LaSc₃Se₆ (P2₁/m)
functional: r2SCAN's bands fitted to HSE06's (with spin-orbit coupling)
band gap of the bands used, in HSE06 with spin-orbit coupling: 0.99 eV

CdAlSbSe (R3m)
functional: r2SCAN's bands fitted to HSE06's (with spin-orbit coupling)
band gap of the bands used, in HSE06 with spin-orbit coupling: 1.14 eV

Ca₄PdO₆ (R-3c)
functional: r2SCAN's bands fitted to HSE06's (with spin-orbit coupling)
band gap of the bands used, in HSE06 with spin-orbit coupling: 3.59 eV

Sr2Cu2ThSe5 (C2/m)
functional: r2SCAN's bands fitted to HSE06's (with spin-orbit coupling)
band gap of the bands used, in HSE06 with spin-orbit coupling: 1.28 eV

Al₂GeTe (I-42d)
functional: r2SCAN's bands fitted to HSE06's (with spin-orbit coupling)
band gap of the bands used, in HSE06 with spin-orbit coupling: 1.40 eV

GeS₂ (I-42d)
functional: r2SCAN's bands fitted to HSE06's (with spin-orbit coupling)
band gap of the bands used, in HSE06 with spin-orbit coupling: 3.69 eV

β-Ca₃N₂
functional: r2SCAN's bands fitted to HSE06's (with spin-orbit coupling)
band gap of the bands used, in HSE06 with spin-orbit coupling: 1.72 eV

InS (P63/mmc)
functional: r2SCAN's bands fitted to HSE06's (with spin-orbit coupling)
band gap of the bands used, in HSE06 with spin-orbit coupling: 1.70 eV

Cu2CdSiSe2S2 (C2)
functional: r2SCAN's bands fitted to HSE06's (with spin-orbit coupling)
band gap of the bands used, in HSE06 with spin-orbit coupling: 1.85 eV

ScB₃O₆ (C2)
functional: r2SCAN's bands fitted to HSE06's (with spin-orbit coupling)
band gap of the bands used, in HSE06 with spin-orbit coupling: 6.20 eV

Ag₂MgGeO₄ (Pc), temperature: 600, bands: hse06, carriers: electrons, doping: 19
functional: r2SCAN's bands fitted to HSE06's (with spin-orbit coupling)
band gap of the bands used, in HSE06 with spin-orbit coupling: 2.10 eV

CdSe (P3221)
functional: r2SCAN's bands fitted to HSE06's (with spin-orbit coupling)
band gap of the bands used, in HSE06 with spin-orbit coupling: 1.28 eV

ordered Mg₀.₂₅Hg₀.₇₅S (I-42m), temperature: 900, bands: hse06, carriers: electrons, doping: 19
functional: r2SCAN's bands fitted to HSE06's (with spin-orbit coupling)
band gap of the bands used, in HSE06 with spin-orbit coupling: 1.38 eV

U₂V₂O₁₁ (P2₁/c)
functional: r2SCAN's bands fitted to HSE06's (with spin-orbit coupling)
band gap of the bands used, in HSE06 with spin-orbit coupling: 3.94 eV

ZnGeAsP (Cc), temperature: 600, bands: hse06, carriers: electrons, doping: 19
functional: r2SCAN's bands fitted to HSE06's (with spin-orbit coupling)
band gap of the bands used, in HSE06 with spin-orbit coupling: 1.57 eV

Ga3O3(AsO4) (R3m)
functional: r2SCAN's bands fitted to HSE06's (with spin-orbit coupling)
band gap of the bands used, in HSE06 with spin-orbit coupling: 4.64 eV

Mg4ZnSe5 (R3m)
functional: r2SCAN's bands fitted to HSE06's (with spin-orbit coupling)
band gap of the bands used, in HSE06 with spin-orbit coupling: 2.88 eV

ordered Mg₀.₇₅Zn₀.₂₅Te (I-42m), temperature: 600, bands: hse06, carriers: electrons, doping: 19
functional: r2SCAN's bands fitted to HSE06's (with spin-orbit coupling)
band gap of the bands used, in HSE06 with spin-orbit coupling: 2.72 eV

PbBiVO₅ (P-1)
functional: r2SCAN's bands fitted to HSE06's (with spin-orbit coupling)
band gap of the bands used, in HSE06 with spin-orbit coupling: 3.88 eV

Li₂SiS₃ (Cmc2₁)
functional: r2SCAN's bands fitted to HSE06's (with spin-orbit coupling)
band gap of the bands used, in HSE06 with spin-orbit coupling: 4.15 eV

ordered CuIn₀.₅Ga₀.₅Te₂ (I-4)
functional: r2SCAN's bands fitted to HSE06's (with spin-orbit coupling)
band gap of the bands used, in HSE06 with spin-orbit coupling: 1.19 eV

CuPdSbS3 (P212121)
functional: r2SCAN's bands fitted to HSE06's (with spin-orbit coupling)
band gap of the bands used, in HSE06 with spin-orbit coupling: 1.21 eV

Li₂HgSiTe₄ (I-42m)
functional: r2SCAN's bands fitted to HSE06's (with spin-orbit coupling)
band gap of the bands used, in HSE06 with spin-orbit coupling: 1.36 eV

Rb2CuTaTe4 (Fddd), temperature: 600, bands: hse06, carriers: electrons, doping: 19
functional: r2SCAN's bands fitted to HSE06's (with spin-orbit coupling)
band gap of the bands used, in HSE06 with spin-orbit coupling: 1.96 eV